When a threefold-coordinated As with a dangling bond, bonded to one As, one Ga and one In, near the interface of Al2O3 on the As-terminated In0.5Ga0.5As(001) surface (1.4 Å into the In0.5Ga0.5As from interface 2, the lower As-terminated (001) face of In0.5Ga0.5As against Al2O3, total charge 0, reaction: among the atoms of As• + H2S, a step that forms As-S) is calculated with HISS (remark: one path at one site in one model; not checked against measurements), the final-state energy on the reaction path, measured from the unreacted neutral dangling bond and isolated H2S is -0.35 eV.